{"compound": "clean molybdenum (110) surface", "system": "reaction HfCp(OMe)3 → Hf(OMe)3* + C5H5* (HfCp(OMe)3 = (cyclopentadienyl)trimethoxohafnium), 1.12 nm² periodic slab, gas held at 10 Pa", "method": "transition-state theory on r2SCAN+rVV10", "remark": "this method missed its lab check on sticking probabilities; from a constrained structure, not a true saddle; with estimated vibrations", "log10 of the attempt frequency for reaction from the adsorbed state in s⁻¹ at 250 °C": 12.4, "log10 of the rate constant from the adsorbed state in s⁻¹ at 250 °C": 3.6}
{"compound": "TiN(100) (clean surface)", "system": "reaction RuCp2 → C10H9Ru* + H* (by C-H scission, with the H going to the surface's N; RuCp2 = bis(cyclopentadienyl)ruthenium) at a full inhibitor layer of bis(dimethylamino)dimethylsilane (bound by SiMe2(NMe2)2 → SiC4H12N* + C2H6N*; 1.1 per nm²), 1.78 nm² periodic slab, gas held at 10 Pa", "method": "transition-state theory on r2SCAN+rVV10", "remark": "not checked against measurements; its electronic state is in doubt; with estimated vibrations", "log10 of the attempt frequency for reaction from the adsorbed state in s⁻¹ at 250 °C": 12.8, "log10 of the rate constant from the adsorbed state in s⁻¹ at 250 °C": -0.5}
{"compound": "amorphous Si3N4 surface with 4.3 NH2 nm⁻² and 4.3 NH nm⁻²", "system": "reaction MoCl5 → MoCl5* (in which the surface's Si-N bond parts), 1.16 nm² periodic slab, gas held at 10 Pa", "method": "transition-state theory on r2SCAN+rVV10", "remark": "this method missed its lab check on sticking probabilities; includes a surface proton's move; its edge-sharing tetrahedra may be unusually reactive; one patch of a glass that a learned potential made; the slab has a lower form; with estimated vibrations", "log10 of the attempt frequency for reaction from the adsorbed state in s⁻¹ at 250 °C": 13.2, "log10 of the rate constant from the adsorbed state in s⁻¹ at 250 °C": -0.7}
{"compound": "0.50 ML O/W(110) in the (2×1) phase (3-fold hollow sites)", "system": "reaction BuSH → SBu* + H* (by S-H scission, with the H going to the surface's O; BuSH = butanethiol), 1.13 nm² periodic slab, gas held at 10 Pa", "method": "transition-state theory on r2SCAN+rVV10", "remark": "this method missed its lab check on sticking probabilities; with estimated vibrations", "log10 of the attempt frequency for reaction from the adsorbed state in s⁻¹ at 250 °C": 13.0, "log10 of the rate constant from the adsorbed state in s⁻¹ at 250 °C": 10.1}
{"compound": "clean platinum (111) surface", "system": "reaction Ru(tmm)(CO)3 → C7H5O3Ru* + H* (by C-H scission; Ru(tmm)(CO)3 = tricarbonyl(trimethylenemethane)ruthenium) at a full inhibitor layer of acetylacetone (enol) (bound by Hacac → C5H7O2* + ½ H2; 2.4 per nm²), 1.67 nm² periodic slab, gas held at 10 Pa", "method": "transition-state theory on r2SCAN+rVV10", "remark": "not checked against measurements; with estimated vibrations", "log10 of the attempt frequency for reaction from the adsorbed state in s⁻¹ at 250 °C": 11.8, "log10 of the rate constant from the adsorbed state in s⁻¹ at 250 °C": -13.4}
{"compound": "amorphous Al2O3 slab with a surface OH density of 7.2 nm⁻² bearing the O-Ru(CO)3(tmm·H)* species from addition of Ru(tmm)(CO)3 to O-H*", "system": "reaction Ru(CO)3(tmm·H)* + H2 → RuH(CO)3* + tmm·H2, 1.11 nm² periodic slab, gas held at 10 Pa", "method": "transition-state theory on r2SCAN+rVV10", "remark": "not checked against measurements; one patch of a glass that a learned potential made; the precursor's own reaction is doubtful; the slab has a lower form", "log10 of the attempt frequency for reaction from the adsorbed state in s⁻¹ at 250 °C": 11.3, "log10 of the rate constant from the adsorbed state in s⁻¹ at 250 °C": -1.5}
{"compound": "amorphous WO3 slab with a surface OH density of 4.1 per nm², modeling the native oxide on tungsten", "system": "reaction O-H* + RuO4 → O-RuO3(OH)*, 1.46 nm² periodic slab, gas held at 10 Pa", "method": "transition-state theory on r2SCAN+rVV10", "remark": "this method missed its lab check on sticking probabilities; a lower path may exist; one patch of a glass that a learned potential made; with estimated vibrations", "log10 of the attempt frequency for reaction from the adsorbed state in s⁻¹ at 250 °C": 11.6, "log10 of the rate constant from the adsorbed state in s⁻¹ at 250 °C": 0.0}
{"compound": "clean copper (111) surface", "system": "reaction Hf(NEtMe)4 → C12H31HfN4* + H* (by C-H scission; Hf(NEtMe)4 = tetrakis(ethylmethylamido)hafnium) at a full inhibitor layer of ethanol (bound by EtOH → C2H5O* + ½ H2; 4.7 per nm²), 1.48 nm² periodic slab, gas held at 10 Pa", "method": "transition-state theory on r2SCAN+rVV10", "remark": "not checked against measurements; an unconfirmed saddle; the inhibitors move aside, over an unknown barrier; with estimated vibrations", "log10 of the attempt frequency for reaction from the adsorbed state in s⁻¹ at 250 °C": 12.4, "log10 of the rate constant from the adsorbed state in s⁻¹ at 250 °C": -1.8}
{"compound": "clean ruthenium (0001) surface", "system": "reaction [C5H14NSi]* + Ti(NMe2)4 → NMe2* + [C5H14NSi]Ti(NMe2)3* (Ti(NMe2)4 = tetrakis(dimethylamido)titanium) at a full inhibitor layer of (dimethylamino)trimethylsilane (bound by SiMe3(NMe2) → SiC5H14N* + ½ H2; 1.9 per nm²), 1.57 nm² periodic slab, gas held at 10 Pa", "method": "transition-state theory on r2SCAN+rVV10", "remark": "not checked against measurements; from a constrained structure, not a true saddle; with estimated vibrations", "log10 of the attempt frequency for reaction from the adsorbed state in s⁻¹ at 250 °C": 8.1, "log10 of the rate constant from the adsorbed state in s⁻¹ at 250 °C": -13.6}
{"compound": "Cu2O(100) with 5.6 bridging OH per nm² (a model of copper's native oxide)", "system": "reaction O-H* + HfCp2Cl2 → O-Hf(C5H5)Cl2* + CpH (HfCp2Cl2 = dichlorobis(cyclopentadienyl)hafnium), 1.43 nm² cell, gas at 10 Pa", "method": "transition-state theory on r2SCAN+rVV10", "remark": "this method missed its lab check on sticking probabilities; with estimated vibrations", "log10 of the attempt frequency for reaction from the adsorbed state in s⁻¹ at 250 °C": 12.8, "log10 of the rate constant from the adsorbed state in s⁻¹ at 250 °C": 0.9}
{"compound": "amorphous HfO2 with 6.7 OH per 100 Å² of surface", "system": "reaction Ru(dmpd)2 → Ru(dmpd)* + dmpd* (Ru(dmpd)2 = bis(2,4-dimethylpentadienyl)ruthenium), 1.19 nm² periodic slab, gas held at 10 Pa", "method": "transition-state theory on r2SCAN+rVV10", "remark": "this method missed its lab check on sticking probabilities; a lower path may exist; crowded by its periodic images; one patch of a glass that a learned potential made; other bonds change too; the saddle may be that of another motion; with estimated vibrations", "log10 of the attempt frequency for reaction from the adsorbed state in s⁻¹ at 250 °C": 12.5, "log10 of the rate constant from the adsorbed state in s⁻¹ at 250 °C": -16.2}
{"compound": "amorphous SiO2 with 4.1 OH per 100 Å² of surface", "system": "reaction pyrrole → NC4H4* + H* (by N-H scission, opening one of the surface's Si-O bonds), 1.45 nm² periodic slab, gas held at 10 Pa", "method": "transition-state theory on r2SCAN+rVV10", "remark": "this method missed its lab check on sticking probabilities; one patch of a glass that a learned potential made; the adsorbed and transition states count from slightly different forms of the surface; the slab has a lower form; with estimated vibrations", "log10 of the attempt frequency for reaction from the adsorbed state in s⁻¹ at 250 °C": 11.3, "log10 of the rate constant from the adsorbed state in s⁻¹ at 250 °C": -8.4}
{"compound": "2×1-reconstructed Si(100) with both atoms of each dimer terminated by one H apiece", "system": "reaction Hacac → acac* + H* (by O-H scission, opening one of the surface's Si-Si bonds; Hacac = acetylacetone (enol)), 1.18 nm² periodic slab, gas held at 10 Pa", "method": "transition-state theory on r2SCAN+rVV10", "remark": "this method missed its lab check on sticking probabilities; the saddle may be that of another motion; with estimated vibrations", "log10 of the attempt frequency for reaction from the adsorbed state in s⁻¹ at 250 °C": 12.2, "log10 of the rate constant from the adsorbed state in s⁻¹ at 250 °C": -0.5}
{"compound": "clean cobalt (0001) surface", "system": "reaction [C5H7O2]* + Ru(tmm)(CO)3 → [C5H7O2]Ru(tmm)(CO)2* + CO (Ru(tmm)(CO)3 = tricarbonyl(trimethylenemethane)ruthenium) at a full inhibitor layer of acetylacetone (enol) (bound by Hacac → C5H7O2* + ½ H2; 2.7 per nm²), 1.47 nm² periodic slab, gas held at 10 Pa", "method": "transition-state theory on r2SCAN+rVV10", "remark": "not checked against measurements; an unconfirmed saddle; with estimated vibrations", "log10 of the attempt frequency for reaction from the adsorbed state in s⁻¹ at 250 °C": 12.5, "log10 of the rate constant from the adsorbed state in s⁻¹ at 250 °C": -6.7}
{"compound": "amorphous TiO2 with 4.1 OH per 100 Å² of surface", "system": "reaction O-H* + Ru(EtCp)2 → O-Ru(EtCp)* + EtCpH (Ru(EtCp)2 = bis(ethylcyclopentadienyl)ruthenium) at a full inhibitor layer of butylphosphonic acid (bound by BuPO3H2 + OH* → PC4H10O3* + H2O; 3.4 per nm²), 1.46 nm² periodic slab, gas held at 10 Pa", "method": "transition-state theory on r2SCAN+rVV10", "remark": "not checked against measurements; from a constrained structure, not a true saddle; its electronic state is in doubt; one patch of a glass that a learned potential made; with estimated vibrations", "log10 of the attempt frequency for reaction from the adsorbed state in s⁻¹ at 250 °C": 12.7, "log10 of the rate constant from the adsorbed state in s⁻¹ at 250 °C": -71.2}
{"compound": "NiAl(110) (clean surface)", "system": "reaction [C6H6N]* + Hf(NMe2)4 → NMe2* + [C6H6N]Hf(NMe2)3 (Hf(NMe2)4 = tetrakis(dimethylamido)hafnium) at a full inhibitor layer of aniline (bound by aniline → C6H6N* + ½ H2; 4.3 per nm²), less one molecule per cell,, 0.92 nm² periodic slab, gas held at 10 Pa", "method": "transition-state theory on r2SCAN+rVV10", "remark": "not checked against measurements; crowded by its periodic images; from a constrained structure, not a true saddle; with estimated vibrations", "log10 of the attempt frequency for reaction from the adsorbed state in s⁻¹ at 250 °C": 8.5, "log10 of the rate constant from the adsorbed state in s⁻¹ at 250 °C": -11.9}